According to r²SCAN molecular dynamics, the recoil ejection of NH3 from the surface of clean TiN(100) surface after addition of 16.8 H/nm² (kick along the outward normal to the group NH3 as a whole, which has 1 N-Ti bond to the surface and whose N lies 0.49 Å below the highest atom, 0.71 nm² cell at 0 K) (remark: not checked against measurements; may be off, as the trajectory didn't conserve energy well) has an outward kinetic energy left to the NH3 once it has escaped (estimated after a recoil of 1.636 eV) of 0.07 eV.